Relaxed structures from a DFT study of one Ar atom on free-standing monolayer 1H-MoSe2 with O in place of one Se of the upper face

They can include metastable forms, forms that only their symmetry keeps from distorting, and reference structures, such as a clean host or a free molecule. Many lattices were held, and may come from another functional. Learned potentials proposed many of the starting structures, and made any amorphous part.

A sheet (27 Mo, 1 O and 53 Se atoms), relaxed in r2SCAN+rVV10:
81
Lattice="14.8841 8.5933 0 -14.8841 8.5933 0 0 0 17" pbc="T T F"
Se 0 0 6.705
Se -1.663 2.854 6.919
Se 1.663 2.854 6.919
Se -11.581 8.606 6.919
Se 11.581 8.606 6.919
Se -1.641 14.32 6.919
Se 1.641 14.32 6.919
Se -4.968 2.868 6.96
Se 4.968 2.868 6.96
Se -9.918 5.726 6.953
Se -6.615 5.731 6.978
Se -3.309 5.724 6.972
Se 0 5.734 6.953
Se 3.309 5.724 6.972
Se 6.615 5.731 6.978
Se 9.918 5.726 6.953
Se -8.273 8.597 6.972
Se -4.962 8.593 6.984
Se -1.656 8.592 6.978
Se 1.656 8.592 6.978
Se 4.961 8.593 6.984
Se 8.273 8.597 6.972
Se -6.613 11.456 6.978
Se -3.303 11.459 6.972
Se 0 11.45 6.96
Se 3.303 11.459 6.972
Se 6.613 11.456 6.978
Mo -1.551 0.895 8.51
Mo 1.551 0.895 8.51
Mo 0 15.396 8.51
Mo -6.613 3.818 8.632
Mo -3.298 3.794 8.611
Mo 0 3.794 8.579
Mo 3.298 3.794 8.611
Mo 6.613 3.818 8.632
Mo -11.598 6.696 8.579
Mo -8.281 6.687 8.627
Mo -4.959 6.678 8.638
Mo -1.65 6.672 8.627
Mo 1.65 6.672 8.627
Mo 4.959 6.678 8.637
Mo 8.281 6.686 8.627
Mo 11.598 6.696 8.579
Mo -6.622 9.549 8.638
Mo 6.622 9.548 8.637
Mo -9.949 9.552 8.612
Mo -3.304 9.553 8.637
Mo 0 9.55 8.632
Mo 3.304 9.554 8.637
Mo 9.949 9.552 8.611
Mo -4.953 12.421 8.627
Mo -1.637 12.433 8.612
Mo 1.637 12.433 8.612
Mo 4.953 12.421 8.627
O 0 0 9.548
Se -1.61 2.771 10.227
Se 1.61 2.771 10.227
Se -11.679 8.603 10.227
Se 11.679 8.602 10.227
Se -1.595 14.407 10.227
Se 1.595 14.407 10.227
Se -4.944 2.854 10.281
Se 4.944 2.854 10.28
Se -6.623 5.73 10.291
Se -3.296 5.699 10.283
Se 0 5.686 10.27
Se 3.296 5.699 10.283
Se 6.623 5.73 10.29
Se -9.96 5.75 10.27
Se 9.96 5.75 10.27
Se -8.301 8.598 10.283
Se -4.962 8.593 10.295
Se -1.651 8.586 10.291
Se 1.651 8.586 10.291
Se 4.961 8.593 10.294
Se 8.301 8.598 10.283
Se -6.61 11.464 10.29
Se -3.288 11.483 10.283
Se 0 11.478 10.281
Se 3.288 11.483 10.283
Se 6.61 11.464 10.29

A sheet (1 Ar, 27 Mo, 1 O and 53 Se atoms), relaxed in r2SCAN+rVV10:
82
Lattice="14.8841 8.5933 0 -14.8841 8.5933 0 0 0 17" pbc="T T F"
Se 0 0 5.501
Se -1.663 2.855 5.719
Se 1.663 2.855 5.719
Se -11.58 8.606 5.719
Se 11.58 8.606 5.719
Se -1.641 14.319 5.719
Se 1.641 14.319 5.719
Se -4.968 2.868 5.761
Se 4.968 2.868 5.761
Se -9.918 5.727 5.754
Se -6.615 5.731 5.779
Se -3.309 5.725 5.772
Se 0 5.734 5.754
Se 3.309 5.725 5.772
Se 6.615 5.731 5.779
Se 9.918 5.726 5.754
Se -8.272 8.597 5.772
Se -4.961 8.593 5.785
Se -1.656 8.592 5.779
Se 1.656 8.592 5.779
Se 4.961 8.593 5.785
Se 8.272 8.597 5.773
Se -6.613 11.457 5.779
Se -3.303 11.459 5.772
Se 0 11.451 5.761
Se 3.303 11.459 5.773
Se 6.613 11.457 5.779
Mo -1.551 0.896 7.308
Mo 1.551 0.896 7.308
Mo 0 15.395 7.308
Mo -6.613 3.818 7.434
Mo -3.298 3.795 7.412
Mo 0 3.794 7.38
Mo 3.298 3.795 7.412
Mo 6.613 3.818 7.433
Mo -11.599 6.697 7.38
Mo -8.281 6.687 7.428
Mo -4.959 6.678 7.439
Mo -1.651 6.672 7.429
Mo 1.651 6.672 7.429
Mo 4.959 6.678 7.439
Mo 8.281 6.687 7.429
Mo 11.599 6.697 7.38
Mo -6.622 9.549 7.439
Mo 6.622 9.549 7.439
Mo -9.949 9.552 7.412
Mo -3.304 9.553 7.439
Mo 0 9.55 7.434
Mo 3.304 9.553 7.439
Mo 9.949 9.552 7.412
Mo -4.953 12.422 7.428
Mo -1.637 12.433 7.412
Mo 1.637 12.433 7.412
Mo 4.953 12.422 7.429
O 0 0 8.339
Se -1.611 2.77 9.028
Se 1.61 2.77 9.028
Se -11.68 8.603 9.028
Se 11.68 8.603 9.028
Se -1.594 14.407 9.028
Se 1.593 14.407 9.028
Se -4.943 2.854 9.082
Se 4.943 2.854 9.082
Se -6.624 5.73 9.092
Se -3.296 5.699 9.085
Se 0 5.685 9.071
Se 3.296 5.699 9.085
Se 6.624 5.73 9.092
Se -9.961 5.751 9.071
Se 9.961 5.751 9.071
Se -8.301 8.598 9.085
Se -4.961 8.593 9.096
Se -1.651 8.585 9.092
Se 1.651 8.585 9.092
Se 4.961 8.593 9.096
Se 8.301 8.598 9.085
Se -6.61 11.465 9.092
Se -3.288 11.483 9.085
Se 0 11.479 9.082
Se 3.287 11.483 9.085
Se 6.61 11.465 9.092
Ar -0.002 0.024 11.499

A sheet (1 Ar, 27 Mo, 1 O and 53 Se atoms), relaxed in r2SCAN+rVV10:
82
Lattice="14.8841 8.5933 0 -14.8841 8.5933 0 0 0 17" pbc="T T F"
Se 0.006 0.005 5.516
Se -1.657 2.861 5.734
Se 1.669 2.861 5.733
Se -11.574 8.612 5.733
Se 11.586 8.611 5.734
Se -1.635 14.324 5.734
Se 1.648 14.324 5.733
Se -4.961 2.874 5.776
Se 4.974 2.874 5.775
Se -9.911 5.732 5.768
Se -6.608 5.737 5.793
Se -3.302 5.731 5.788
Se 0.007 5.74 5.769
Se 3.315 5.73 5.789
Se 6.621 5.737 5.794
Se 9.924 5.732 5.769
Se -8.266 8.602 5.788
Se -4.955 8.599 5.8
Se -1.65 8.598 5.794
Se 1.662 8.598 5.793
Se 4.968 8.599 5.8
Se 8.279 8.602 5.787
Se -6.607 11.462 5.793
Se -3.297 11.465 5.787
Se 0.007 11.456 5.776
Se 3.31 11.465 5.787
Se 6.62 11.462 5.794
Mo -1.545 0.901 7.323
Mo 1.557 0.901 7.323
Mo 0.006 15.4 7.323
Mo -6.607 3.824 7.448
Mo -3.292 3.8 7.427
Mo 0.006 3.799 7.395
Mo 3.304 3.799 7.427
Mo 6.62 3.823 7.448
Mo -11.592 6.702 7.394
Mo -8.274 6.692 7.443
Mo -1.643 6.678 7.444
Mo 1.657 6.678 7.444
Mo 8.287 6.692 7.443
Mo 11.605 6.702 7.395
Mo -9.943 9.558 7.427
Mo 0.006 9.556 7.448
Mo 9.956 9.558 7.427
Mo -4.947 12.427 7.443
Mo -1.63 12.439 7.427
Mo 1.644 12.439 7.427
Mo 4.96 12.427 7.443
Mo -4.952 6.684 7.454
Mo 4.965 6.684 7.454
Mo -6.615 9.555 7.453
Mo -3.298 9.559 7.454
Mo 3.31 9.559 7.453
Mo 6.628 9.554 7.454
O 0.006 0.005 8.353
Se -1.604 2.775 9.043
Se 1.616 2.774 9.044
Se -11.674 8.608 9.042
Se 11.687 8.608 9.044
Se -1.587 14.413 9.043
Se 1.6 14.412 9.042
Se -4.937 2.86 9.097
Se 4.95 2.86 9.097
Se -6.617 5.736 9.107
Se -3.289 5.705 9.099
Se 0.006 5.691 9.086
Se 3.302 5.704 9.099
Se 6.63 5.735 9.107
Se -9.954 5.756 9.086
Se 9.967 5.756 9.085
Se -8.295 8.604 9.099
Se -4.955 8.599 9.111
Se -1.644 8.591 9.107
Se 1.657 8.591 9.107
Se 4.968 8.599 9.111
Se 8.307 8.604 9.1
Se -6.604 11.47 9.107
Se -3.281 11.489 9.1
Se 0.007 11.484 9.096
Se 3.294 11.489 9.099
Se 6.616 11.47 9.106
Ar -14.841 8.595 11.484

A sheet (1 Ar, 27 Mo, 1 O and 53 Se atoms), relaxed in r2SCAN+rVV10:
82
Lattice="14.8841 8.5933 0 -14.8841 8.5933 0 0 0 17" pbc="T T F"
Ar 1.717 1.042 5.075
Se 14.876 8.588 8.337
Se -1.669 2.849 8.551
Se 1.654 2.848 8.553
Se 4.958 2.862 8.592
Se -6.622 5.728 8.607
Se -3.315 5.72 8.602
Se -0.007 5.728 8.584
Se 3.301 5.718 8.603
Se 6.608 5.727 8.608
Se 9.911 5.722 8.584
Se -11.587 8.601 8.551
Se -8.28 8.593 8.603
Se -4.969 8.59 8.613
Se -1.662 8.588 8.607
Se 1.649 8.587 8.607
Se 4.954 8.589 8.613
Se 8.266 8.592 8.602
Se 11.574 8.602 8.551
Se -0.007 11.447 8.59
Se -6.621 11.453 8.608
Se -3.31 11.456 8.602
Se 3.296 11.455 8.601
Se 6.607 11.453 8.606
Se 9.911 11.457 8.59
Se -1.648 14.315 8.551
Se 1.634 14.316 8.55
Se 4.958 14.316 8.583
Mo 1.544 0.89 10.141
Mo 13.325 9.484 10.143
Mo -0.008 15.391 10.142
Mo -3.305 3.79 10.243
Mo -0.008 3.789 10.213
Mo 3.29 3.789 10.244
Mo 11.591 6.692 10.211
Mo -9.956 9.548 10.244
Mo 9.941 9.548 10.243
Mo -1.644 12.429 10.242
Mo 1.63 12.429 10.241
Mo 3.279 15.285 10.211
Mo 6.606 3.814 10.264
Mo -8.288 6.682 10.257
Mo -4.966 6.674 10.267
Mo -1.657 6.668 10.258
Mo 1.643 6.668 10.258
Mo 4.951 6.673 10.268
Mo 8.274 6.682 10.258
Mo -6.629 9.545 10.268
Mo -3.311 9.549 10.267
Mo -0.007 9.546 10.261
Mo 3.297 9.549 10.266
Mo 6.614 9.544 10.267
Mo -4.96 12.417 10.258
Mo 4.946 12.417 10.256
Mo 8.264 12.408 10.262
O 14.877 8.589 11.179
Se -1.618 2.767 11.86
Se 1.603 2.765 11.86
Se 4.937 2.85 11.913
Se -6.63 5.726 11.92
Se -3.303 5.696 11.914
Se -0.007 5.682 11.901
Se 3.288 5.696 11.915
Se 6.616 5.726 11.921
Se 9.952 5.746 11.901
Se -11.686 8.597 11.86
Se -8.307 8.593 11.915
Se -4.968 8.589 11.925
Se -1.657 8.582 11.92
Se 1.644 8.582 11.92
Se 4.954 8.59 11.924
Se 8.292 8.594 11.914
Se 11.671 8.598 11.859
Se 9.932 11.444 11.911
Se -6.617 11.46 11.921
Se -3.295 11.478 11.914
Se -0.007 11.473 11.91
Se 3.281 11.478 11.913
Se 6.603 11.46 11.919
Se 4.918 14.339 11.9
Se -1.602 14.402 11.859
Se 1.588 14.402 11.858

A sheet (1 Ar, 27 Mo, 1 O and 53 Se atoms), relaxed in r2SCAN+rVV10:
82
Lattice="14.8841 8.5933 0 -14.8841 8.5933 0 0 0 17" pbc="T T F"
Ar 1.949 1.149 5.107
Se 14.882 8.592 8.303
Se -1.664 2.853 8.518
Se 1.661 2.855 8.519
Se -11.581 8.604 8.519
Se 11.579 8.605 8.517
Se -1.642 14.318 8.517
Se 1.639 14.319 8.518
Se 4.965 2.866 8.559
Se -6.617 5.73 8.576
Se -3.31 5.723 8.57
Se -0.002 5.733 8.552
Se 3.307 5.723 8.571
Se 6.613 5.73 8.576
Se 9.916 5.725 8.551
Se -8.275 8.596 8.57
Se -4.963 8.592 8.582
Se -1.657 8.591 8.576
Se 1.654 8.591 8.576
Se 4.96 8.592 8.582
Se 8.271 8.595 8.571
Se -0.002 11.449 8.558
Se -6.615 11.455 8.576
Se -3.305 11.458 8.571
Se 3.301 11.458 8.57
Se 6.611 11.455 8.575
Se 9.915 11.46 8.558
Se 4.964 14.318 8.552
Mo 1.55 0.894 10.108
Mo 13.331 9.487 10.109
Mo -0.002 15.395 10.109
Mo -3.3 3.793 10.21
Mo -0.002 3.794 10.179
Mo 3.296 3.793 10.211
Mo 6.612 3.817 10.231
Mo -8.283 6.686 10.226
Mo -4.96 6.677 10.236
Mo -1.652 6.671 10.226
Mo 1.648 6.67 10.226
Mo 4.957 6.677 10.236
Mo 8.279 6.685 10.226
Mo 11.596 6.695 10.178
Mo -6.623 9.547 10.236
Mo -0.002 9.549 10.231
Mo 6.62 9.548 10.236
Mo -9.951 9.551 10.211
Mo -3.305 9.552 10.236
Mo 3.302 9.552 10.236
Mo 9.947 9.552 10.21
Mo -4.955 12.42 10.226
Mo -1.638 12.432 10.21
Mo 1.635 12.432 10.21
Mo 4.952 12.42 10.226
Mo 8.269 12.41 10.231
Mo 3.285 15.288 10.179
O 14.882 8.592 11.146
Se -1.613 2.77 11.826
Se 1.609 2.769 11.827
Se -11.682 8.602 11.827
Se 11.677 8.601 11.826
Se -1.597 14.405 11.826
Se 1.593 14.405 11.826
Se 4.942 2.853 11.88
Se -6.625 5.729 11.889
Se -3.298 5.698 11.882
Se -0.002 5.685 11.869
Se 3.294 5.699 11.883
Se 6.622 5.729 11.889
Se 9.958 5.749 11.868
Se -8.302 8.597 11.883
Se -4.963 8.592 11.893
Se -1.652 8.585 11.889
Se 1.649 8.585 11.889
Se 4.96 8.592 11.893
Se 8.299 8.597 11.881
Se 9.938 11.446 11.879
Se -6.612 11.463 11.889
Se -3.289 11.481 11.882
Se -0.002 11.477 11.879
Se 3.286 11.481 11.882
Se 6.609 11.463 11.889
Se 4.923 14.342 11.869
